Calculated properties

Q: What does DFT (PBEsol) give for B4P2AsSb (space group P-4m2)?
A: The bulk modulus K is 143 GPa.

Q: What does DFT (r2SCAN) give for HgPdTa (space group P4/nmm) (remark: doubtful: the cell is unstable against strain in DFT)?
A: The C11 is 183.6 GPa, the C12 is 99.05 GPa, the C13 is 58.46 GPa, the C33 is 92.53 GPa and the C44 is -37.26 GPa.

Q: What does PET-OMAD-S (machine-learned potential) give for HgSSn (space group Pmn21) (remark: without LO-TO splitting)?
A: The highest Γ-point phonon frequency is 246 cm-1.

Task: estimate the SCAN+rVV10 result for CaINSr (space group R-3m).
Answer: theoretical smallest direct gap 2.441 eV

Q: What does DFT (LDA) give for GaAlB2P4 (space group Pm) (-1.6% biaxial strain in the (100) plane)?
A: The average volume per atom is 15.0 A^3/atom.

Q: What does r2SCAN-L give for CNRuTi (space group P-3m1)?
A: The D(E) averaged from about 0.2 eV below to about 0.2 eV above E_F is 0.674 states/eV per atom.

Task: estimate the MS-B86bl result for CsRbSe (space group P4/nmm).
Answer: theoretical smallest direct gap 2.330 eV

Task: estimate the hybrid DFT (HSE06) result for AsMoN (space group Cmc21).
Answer: theoretical E_g 0.00 eV

Task: estimate the DFT (r2SCAN) result for Al2Ga3InSb6 (space group Cm).
Answer: average volume per atom 30.1 A^3/atom

Q: What does HSE12s give for In2Ga3Sb5 (space group Imm2)?
A: The theoretical E_g is 0.49 eV.
Experimentally, Ga0.6In0.4Sb (alloy, F-43m) has a band gap of 0.4 eV (polycrystal, 300 K, electrical and optical).

Task: estimate the DFT (r2SCAN) result for Nb7Cr (space group Cmmm).
Answer: min. optical phonon freq. at Γ (imag. as negative) 101.5 cm-1

Q: What does r2SCAN+D3(BJ) give for SeTe2 (space group R3m) (under an applied pressure of 1.5 GPa)?
A: The relative volume change is -4.662 %.

Task: estimate the PBEsol+D3 result for BaLi2Te2 (space group I4/mmm).
Answer: E_form -1.39 eV atom⁻¹

Q: What does hybrid DFT (HSE06) give for PtTeY2 (space group R-3m)?
A: The E_form is -1.45 eV atom⁻¹.

Q: What does hybrid DFT (HSE06) give for B2NiY (space group Amm2) (uniaxially strained by +1.5% along [100])?
A: The D(E) averaged from about 0.2 eV below to about 0.2 eV above E_F is 0.338 states/eV per atom, the average electron speed at the Fermi level is 4.068 10⁵ m/s, the strain energy is 1.755 meV atom⁻¹ and the stress along the uniaxial loading direction (positive for tension) is 2.658 GPa.

Q: What does r2SCAN+rVV10+SOC give for Ge3Si5Sn2 (space group R3m) (under an applied pressure of 4 GPa)?
A: The average volume per atom is 22.3 A^3/atom.

Task: estimate the PBEsol+D4+SOC result for As2Na2Th (space group P-3m1).
Answer: bulk modulus K 48 GPa

Task: estimate the DFT (PBEsol) result for AlHfSi (space group P3212).
Answer: average volume per atom 17.0 A^3/atom

Q: What does DFT (PBEsol) give for BeSe6Zn5 (space group P3m1)?
A: The E_form is -0.66 eV atom⁻¹.

Task: estimate the PET-OMat-S (machine-learned potential) result for Cu2IrNi (space group Pmm2) (remark: without LO-TO splitting).
Answer: highest Γ-point phonon frequency 240 cm-1

Q: What does r2SCAN+D3(BJ)-ATM+SOC give for Si2WZr (space group Imm2)?
A: The average volume per atom is 16.4 A^3/atom.

Task: estimate the DFT (PBEsol) result for NiO (space group R-3m) (-2.25% uniaxial strain along [11-20]).
Answer: highest phonon frequency at q = 0 for the cell used in the calculation 430.9 cm-1, largest local spin magnetic moment μ_spin 1.300 μ_B, strain energy 2.443 meV atom⁻¹ and stress along the uniaxial loading direction (positive for tension) -3.966 GPa
In the lab, unstrained NiO (rhombohedral, R-3m) shows an ordered moment of 2 μB (for Ni, neutron diffraction).

Q: What does MS-PBEl give for As2Ga3N (space group I-4m2) (biaxially strained by +1.5% in the (001) plane, cell otherwise fixed)?
A: The theoretical E_g is 0.00 eV.

Q: What does hybrid DFT (HSE06) give for Na2PdS2 (space group Immm)?
A: The theoretical smallest direct gap is 2.350 eV.

Q: What does MACE-MPA-0 (machine-learned potential) give for Al2Cu4HfSr (space group P-6m2) (remark: without LO-TO splitting)?
A: The highest Γ-point phonon frequency is 295 cm-1.

Q: What does hybrid DFT (HSE06) give for Pb2CGe (space group P63mc)?
A: The E_form is 1.09 eV atom⁻¹.

Task: estimate the rVV10 result for HgSbS3 (space group Cmc21) (remark: without LO-TO splitting).
Answer: highest Γ-point phonon frequency 292 cm-1

Q: What does DFT (PBEsol) give for Cd2KP2Rb (space group P-3m1)?
A: The harmonic average of the effective mass of holes over crystal directions is 0.075 mₑ, the Hill-averaged shear modulus G_H is 21.37 GPa, the VRH Young's modulus is 52.74 GPa, the C11 is 97.46 GPa and the C12 is 36.85 GPa.

Q: What does DFT (r2SCAN) give for Na2Cu2ZrSe4 (space group C2/m) (on the lattice of Na2Cu2ZrS4)?
A: The min. optical phonon freq. at Γ (imag. as negative) is 64.75 cm-1.

Task: estimate the DFT (PBEsol) result for AuTi2 (space group I4/mmm).
Answer: average volume per atom 16.6 A^3/atom

Task: estimate the DFT (PBEsol) result for AgAsO4Zn (space group I-4) (biaxial ε_∥ = +1.5%, (001) plane).
Answer: static dielectric constant ε_0 9.0

Q: What does optB86b-vdW give for Co2Sb2TiV (space group P-4m2)?
A: The D(E) averaged from about 0.2 eV below to about 0.2 eV above E_F is 0.771 states/eV per atom, the spin polarisation near the Fermi level is 88.22 % and the largest local spin magnetic moment μ_spin is 1.111 μ_B.